Computed values

gas-phase dissociation Me-amd⁻ → CH3NC(CH3)NCH2 + H⁻, parent molecule: the neutral radical of the N,N'-dimethylacetamidinato ligand
functional: ωB97M-V//ωB97X-D3(BJ)
remark: not checked against measurements
D(0 K): 2.65 eV

Si-rich hydrogenated amorphous silicon nitride (a-SiN:H, 13 at.% H, Si52N56H16 supercell), reaction Si-N + H2O → Si-OH + H-N of one molecule with one Si-N bond, at one 1.81 Å bond picked for a low product, with the attacked Si bonded to 1 H, 2 N and 1 Si, and the leaving N to 3 Si at angles of 107° and 133° to the bond
functional: r2SCAN+rVV10
remark: barely checked against measurements; the glass is a bond-switching model; probably about 0.2 eV too low, to judge by coupled cluster on molecules; includes a lasting rearrangement of the glass
ETS (vs. free gas + empty glass): 0.59 eV

O_i in a-Ga-Zn-O (Ga:Zn = 1:2), site forming a peroxide in charge state 0, one O bonded to Ga (1.95 Å) and two Zn (2.07 and 2.25 Å), the other to two Zn (2.07 and 2.09 Å)
functional: HSE06 (relaxed in HSE06)
remark: a learned potential made the glass; not checked against measurements, and a related check on crystals missed; one site in one model
(0/-) charge transition level below the CBM: 1.40 eV
(-/2-) charge transition level below the CBM: 1.63 eV
(0/2-) charge transition level above the VBM: 1.26 eV
(0/-) charge transition level above the VBM: 1.37 eV
(-/2-) charge transition level above the VBM: 1.15 eV

gas-phase dissociative electron attachment e⁻ + Sn(vinyl)2 → Sn(vinyl) + C2H3⁻
functional: CCSD(T)//ωB97X-D3(BJ)
remark: not checked against measurements
thermochemical onset at 0 K: 2.15 eV

SiF4_ads → SiF3_ads + F_ads on silicon-terminated Mo3Si(110)
functional: rev-vdW-DF2
Si-F bond length in the transition state (breaking bond): 2.03 angstrom
imaginary frequency of the transition state (magnitude, rigid slab): 135 cm⁻¹
net Bader charge on the adsorbate in the activated complex: -0.84 e
ΔE_ZPE‡ for the forward reaction: -0.05 eV

amorphous In-Ga-Zn oxide (In:Ga:Zn = 2:1:1), Ga atom (with a share of the trapped electrons; neighbours O at 1.85, 1.87 and 1.90 Å; nearest metal In at 2.80 Å; 1.52 Å from the defect) at an O vacancy holding one H (charge -1; as H on metal; the missing O was bonded to 2 In and 1 Ga; nearest metals Ga at 1.5 Å, In at 1.7 Å, In at 2.3 Å, Ga at 3.8 Å and In at 3.9 Å)
functional: DFT (r2SCAN)
remark: a learned potential made the glass; metals trap two of the electrons, and in HSE06 such forms are almost never as stable as charge +1
Δns in the atomic sphere relative to the same atom without the defect: 0.05

BaRh3Pb6 in Cmcm, r2SCAN cell and atomic positions, with b > a > c
functional: HSE06 + Boltzmann transport with a constant mean free path
remark: not checked against measurements
transverse orbital magnetoresistance Δρ/ρ at Bλ = 100 T nm (averaged over three axes): 4.7 %
transverse orbital magnetoresistance Δρ/ρ at Bλ = 1000 T nm (averaged over three axes): 110 %
relative resistivity change from orbital motion in a longitudinal magnetic field, averaged over three axes at Bℓ = 100 T nm: 2.1 %
relative resistivity change from orbital motion in a longitudinal magnetic field, averaged over three axes at Bℓ = 1000 T nm: 22 %

Ru(0001) with no preadsorbed species, band of the Ru-O stretch of O bonded to Mo and Ru (one mode per cell) at the reacting site after the step MoO2Cl2 → MoOCl2* + O*, 1.0 nm² surface cell
functional: r2SCAN+rVV10
remark: not checked against measurements; the product may have lower forms
IIR per cell (E ⊥ surface): 0.3 km/mol

pair of neutral Mg and Pt atoms in vacuum, energies in the center-of-mass system, collision at zero impact parameter, lowest state found
functional: scalar-relativistic r2SCAN
remark: not checked against measurements; lacks spin-orbit coupling, which matters here
closest-approach distance at 1 eV: 1.760 angstrom
closest-approach distance at 3 eV: 1.672 angstrom
closest-approach distance at 10 eV: 1.498 angstrom
closest-approach distance at 30 eV: 1.280 angstrom
closest-approach distance at 100 eV: 1.019 angstrom

YMg4Cu in Cmmm, r2SCAN structure, axes c < a < b
functional: LAK
resistivity–mean free path product for transport along a, constant-λ approximation: 25.2 ×10⁻¹⁶ Ω m²
b-axis ρ₀λ figure of merit in the constant-mean-free-path approximation: 31.2 ×10⁻¹⁶ Ω m²
ρ₀λ product along c (constant mean free path approximation): 12.9 ×10⁻¹⁶ Ω m²
constant-mean-free-path ρλ (harmonic mean over the three principal axes): 20.1 ×10⁻¹⁶ Ω m²

AlMeCl2 adsorbed on α-cristobalite SiO2(101) with 4.9 single silanols per nm², intact molecule, surface coverage 0.61 nm^-2
functional: r2SCAN+rVV10
closest bonding distance of adsorbate Al to surface O: 1.89 angstrom
shortest O-H···Cl hydrogen bond length, from surface H to acceptor Cl: 2.27 angstrom
largest Al-Cl bond length change upon adsorption: 0.088 angstrom
largest Al-C bond length change upon adsorption: 0.003 angstrom
largest C-H bond length change upon adsorption: 0.003 angstrom

indium zinc oxide (amorphous, 1 In per 3 Zn), O atom (bonded to 1 In and 3 Zn at 1.99 to 2.11 Å), defect-free, melt-quenched sample 2
functional: LAK on r2SCAN geometries
remark: such values missed their lab check; a learned potential made the glass
¹⁷O quadrupolar coupling constant C_Q: 1.44 MHz

gas-phase dissociation AsH(iPr) → As(iPr) + H
functional: r2SCAN-D4//ωB97X-D3(BJ)
remark: not checked against measurements
BDE at 0 K: 2.91 eV

amorphous In-Ga oxide (In:Ga = 1:5), Ga atom (bonded to 5 O; to 6 O without the defect; 2.30 Å from the defect) at an O vacancy (charge 0; the missing O was bonded to 3 Ga; nearest metals Ga at 1.4 Å, Ga at 1.5 Å, Ga at 2.3 Å, Ga at 2.7 Å and Ga at 3.4 Å)
functional: DFT (r2SCAN)
remark: not checked against measurements; a learned potential made the glass; includes a lasting rearrangement of the glass; with the core hole its sign may differ
initial-state contribution to the Ga 1s binding energy shift from the average over Ga atoms in the defect-free film: -0.11 eV
initial-state ΔBE(Ga 1s) vs. the same atom without the defect: 0.28 eV

diamond cubic silicon in Fd-3m, selenium substitutional adjacent to a monovacancy (Se_Si–V_Si), net spin moment: 2 μB for charge 0, 1 μB for charge -1
functional: DD-r2SCAN + one-dimensional multiphonon theory with HSE06 coupling
remark: the spin is unsure; such values missed their lab check badly, and real capture can be far faster
direct multiphonon electron capture cross-section at room temperature, charge state 0: 1.8e-15 cm²

a-InGaZnO4 functionalized with OH at 6.9 groups/nm², surface O atom (bonded to Ga, and to Hf of the adsorbate; 0.4 Å below the adsorbate-free surface's top heavy atom) beside the adsorbed product of the step O-H* + HfCl4 → O-HfCl3* + HCl, surface concentration Γ = 0.86 nm⁻²
functional: r2SCAN on r2SCAN+rVV10 geometries
remark: one small patch, and a learned potential made the glass; the surface is metastable, as it has a lower form; the product may have lower forms
O Bader charge (ground state): -1.19 e
q_Bader(O) with the core hole (hole charge included): -0.71 e

a-SiCN:H (39 at.% H, Si36N22C28H54), one Ne atom, at one supercell's bottleneck, with a closest Ne–H contact of 2.13 Å and its centre 2 Å from the nearest atom of the empty host
functional: rev-vdW-DF2 on r2SCAN+rVV10 geometries
remark: not checked against measurements; the glass is a bond-switching model
permeation activation energy EP (maximum along the most favorable pathway through the glass, measured from the free gas): 0.19 eV
diffusion energy barrier ΔE_diff (top of the easiest pathway through the glass, with the lowest-energy site as zero): 0.27 eV

AsOF3⁻(g) → AsF3⁻(g) + O(g)
functional: ωB97M-V//ωB97X-D3(BJ)
remark: not checked against measurements; unsure, as CCSD(T) disagrees
D(0 K): 4.13 eV

ZB gallium arsenide, hydrogen-on-arsenic substitution (H_As), q = +2, H relaxed off-site, no electron–phonon scattering, defect density 1e20 cm⁻³
functional: PBEsol (partly with r2SCAN force constants) + T-matrix and Boltzmann transport
remark: the same calculation in r2SCAN missed its lab check on dopants that give free carriers; the defect's scattering is probably a little low; rough, as an atom is too loosely held to be harmonic
avg. phonon-defect relaxation rate 1/τ_def (f = 0.5 THz): 1.4 ns⁻¹
avg. phonon-defect relaxation rate 1/τ_def (f = 1 THz): 61 ns⁻¹
avg. phonon-defect relaxation rate 1/τ_def (f = 1.5 THz): 140 ns⁻¹
avg. phonon-defect relaxation rate 1/τ_def (f = 2 THz): 100 ns⁻¹
avg. phonon-defect relaxation rate 1/τ_def (f = 3 THz): 86 ns⁻¹
avg. phonon-defect relaxation rate 1/τ_def (f = 4 THz): 46 ns⁻¹

aluminum-terminated CsCl-type RuAl(100) surface after adsorption of one chlorine atom per cell, surface cell area 142 Å²
functional: PBEsol + Boltzmann transport
remark: the same calculation in r2SCAN missed its lab check on pure metals; a wider cell would probably scatter more
drift-momentum loss fraction 1 − p on electron scattering (specular = 0): 0.022
resistivity increase due to surface scattering times film thickness, per surface, for thick films: 0.19 μΩ cm nm
effective diffuse-scattering area per defect: 1.2 Å²
increase in ρt over the clean surface, normalized to 1 defect per nm²: 0.11 μΩ cm nm

amorphous Al2O3 with 7.2 OH per 100 Å² of surface, reaction O-H* + SiMe3(OMe) → O-SiMe3* + MeOH (SiMe3(OMe) = methoxytrimethylsilane), surface cell area 1.11 nm²
functional: HSE06-D3(BJ)//r2SCAN+rVV10
remark: not checked against measurements; one patch of a glass that a learned potential made; the slab has a lower form
energy change of reaction from isolated reactants to adsorbed products: -0.65 eV
overall energy change of reaction from isolated reactants to isolated products: 0.00 eV
ΔEr for non-interacting reactants going to non-interacting products, with the surface annealed: -0.11 eV
product desorption energy: 0.66 eV

BH3 adsorbed on Ir(111), with a quarter layer of O in fcc hollows (2×2), coverage 0.98 per nm², intact
functional: r2SCAN+rVV10
remark: not checked against measurements; at best metastable, as a reacted form is lower in r2SCAN+rVV10
adsorption energy relative to ½ B2H6: -0.82 eV

amorphous 2:1:2 indium-gallium-zinc oxide, Zn atom (bonded to 5 O at 1.96 to 2.46 Å), defect-free, melt-quenched sample 3
functional: LAK on r2SCAN geometries
remark: such values missed their lab check; a learned potential made the glass
C_Q (e²qQ/h) of ⁶⁷Zn: 18.0 MHz

gaseous Ru(allyl)2(cod)⁺, doublet, cation of: bis(allyl)(1,5-cyclooctadiene)ruthenium
functional: ωB97X-D3(BJ)
highest Hirshfeld spin population on one allyl ligand: 0.1
Hirshfeld spin population on the 1,5-cyclooctadiene ligand: 0.18